Computed values

At the r²SCAN level, CdCu$_{2}$SiS$_{4}$ (space group I-42m, tetragonal) shows a peak electromechanical coupling k² of the shear thickness mode of 2.7 %, a thin-film piezo coefficient e31f (max.) of 0.32 C m⁻² and a largest energy harvesting figure of merit e$_{31}$,f²/ε of 1.2 GPa.